## (Zn,W)-codoped Hf₀.₅Zr₀.₅O₂ in the non-polar Pbcn phase, with Zn on 3.12% and W on 3.12% of cation sites, 0 GPa, Hf₁₅Zr₁₅ZnWO₆₄ quasirandom supercell, single configuration
r²SCAN results
remark: not checked against measurements
total energy difference with respect to the polar Pca2_1 polymorph: 26.7 meV per formula unit

## strontium and niobium co-doped Hf₀.₅Zr₀.₅O₂, monoclinic P21/c polymorph, 6.25% and 12.5% of cation sites respectively, 0 GPa, Hf₁₃Zr₁₃Nb₄Sr₂O₆₄ quasirandom supercell, single configuration
LDA results
remark: not checked against measurements
total energy difference with respect to the polar Pca2_1 polymorph: -54.1 meV per formula unit

## Ca:ZrO₂, tetragonal P42/nmc, 3.12% cation-site substitution with 1.56% compensating and 3.12% additional uncompensated O-site vacancies, 0 GPa, Zr₃₁CaO₆₁ quasirandom supercell, single configuration
GGA-PBEsol results
remark: the same calculation in r2SCAN+rVV10 missed its lab check
total energy difference with respect to the polar Pca2_1 polymorph: 7.8 meV per formula unit

## non-polar orthorhombic (Pbcn) Hf0.75Zr0.25O2 with Ca on 3.12% of the cation sites and compensating vacancies on 1.56% of the O sites, stress-free, one quasi-random Hf23Zr8CaO63 cell
r²SCAN+rVV10 results
remark: not checked against measurements
total energy difference with respect to the polar Pca2_1 polymorph: 94.9 meV per formula unit